According to DFT (r2SCAN), TaMo3Si2Ge6 in Pm has a lattice parameter a of 6.331 angstrom, a unit-cell parameter b of 3.421 angstrom and a cell parameter along the c axis of 8.622 angstrom.
At the DFT (PBEsol) level, MgSc5Pt4 in P4/mmm shows an E_form of -1.0 eV per atom.
At the TM level, neutral Va_Sc (site 2 of 2) in Sc2InN3 in C2/c (36-atom cell, chemical potentials of the pure elements) (remark: doubtful: it includes the strain energy of another functional's geometry) shows a defect formation energy of 9.3 eV.
At the WC level, Sc substituting for Ag in chalcopyrite AgAlS2 in I-42d (1 in 8) (remark: doubtful: the moment doesn't fit the electron count, so bands are partly filled on this k-mesh) shows a total spin magnetic moment of the cell of 1.71 μ_B and a maximum atom-resolved spin moment of 0.990 μ_B.
According to hybrid DFT (HSE06), a MoPt2Cu(110) slab in P4/mmm (5.8 Å slab) has an electron work function of 4.9 eV.
According to optPBE-vdW, neutral Va_In in Mg3Ni2In2 in R-3m (28-atom cell, chemical potentials of the pure elements) (remark: doubtful: this method may have relaxed the cell to another structure than the given one) has a defect formation energy of 1.4 eV.
At the optB86b-vdW level, Ge substituting for Ni in L10 NiFe in P4/mmm (25% Ge) shows a density of states N(E) averaged over approximately E_F ± 0.4 eV of 0.895 states/eV per atom, a spin polarisation near the Fermi level of -44.13 %, a total spin magnetic moment of the cell of 11.28 μ_B and a maximum atom-resolved spin moment of 2.442 μ_B.
At the HSE12 level, neutral Pd_Ni (6-fold site) in PdNi5Se8 in I-4m2 (calculated in a cell of 28 atoms) shows a density of states N(E) averaged over approximately E_F ± 0.4 eV of 0.363 states/eV per atom.
According to r2SCAN+rVV10+SOC, Pd_Pt (site 2 of 5) in Pt12GaSn3 in P4/mmm (1 out of 24) (remark: doubtful: it includes the strain energy of another functional's geometry) has a substitution energy of -0.3 eV.
According to hybrid DFT (HSE06), a Ti2NbCo3(001) slab in Imma (17.6 Å slab) has an electron work function of 4.3 eV.
According to hybrid DFT (HSE06), In3AlAs2Sb2 in Fmm2 has a computed widest gap in the density of states around E_F of 0.509 eV and a computed HOMO-LUMO gap of 0.509 eV.
At the DFT (r2SCAN) level, Se_Si in Si2CN4 in Pc (1 out of 8) shows a computed widest gap in the density of states around E_F of 3.074 eV and a computed HOMO-LUMO gap of 3.074 eV.
According to hybrid DFT (HSE06), Sc substituting for Rh in PdRhSe3 in R-3 (1 in 6) (remark: doubtful: it includes the strain energy of another functional's geometry) has a substitution energy of -2.3 eV.
According to hybrid DFT (HSE06), Cu substituting for Ni in HfNbNiGe2 in C2/m (1 in 6) has a density of states N(E) averaged over approximately E_F ± 0.4 eV of 0.351 states/eV per atom.
At the r2SCAN+SOC level, the (10-10) surface of ScPd2Ga in P63/mmc (7.4 Å film) (remark: doubtful: it includes the strain energy of another functional's geometry) shows a surface energy σ of 1.7 J/m^2.
According to BEEF-vdW, Co_Pt in ZrPtIn in F-43m (1 out of 8) has a substitution energy of 1.7 eV.
According to r2SCAN+SOC, Ca2PdCuP2 in P-6m2 has a density of states N(E) averaged over approximately E_F ± 0.4 eV of 0.298 states/eV per atom.
At the DFT (PBEsol) level, a Hf5PtZn4(101) slab in P4/mmm (12.9 Å slab) shows an electron work function of 4.1 eV.
At the DFT (r2SCAN) level, Fe_Pt in Pt2NiCu3 in C2/m (1 out of 12) shows a lattice parameter a of 8.595 angstrom, a unit-cell parameter b of 2.667 angstrom, a cell parameter along the c axis of 7.255 angstrom, an average of the 12 shortest interatomic distances from the doping site of 2.605 angstrom and a relative change in volume per atom of -0.485 %.
According to BEEF-vdW, a neutral La interstitial in La3CuO6 in Cmc21 (40-atom cell, from the pure elements) (remark: doubtful: it includes the strain energy of another functional's geometry) has a defect formation energy of -5.2 eV.
At the r2SCAN+SOC level, Pd substituting for Cu in Sc4IrCu2Al in R-3m (1 in 8) shows a density of states N(E) averaged over approximately E_F ± 0.4 eV of 0.560 states/eV per atom.
At the HSE12 level, a Mg2Zn3Al2(110) slab in C2/m (11.1 Å slab) (remark: doubtful: it includes the strain energy of another functional's geometry) shows a surface energy σ of 0.9 J/m^2.
According to HISS, neutral Pd_Au in Ba2Pd6AuB in R-3m (calculated in a cell of 40 atoms) has a density of states N(E) averaged over approximately E_F ± 0.4 eV of 0.184 states/eV per atom.
According to r2SCAN+rVV10, Ru2PtNiAl4 in P4/mmm has a cell volume per atom of 13 A^3/atom.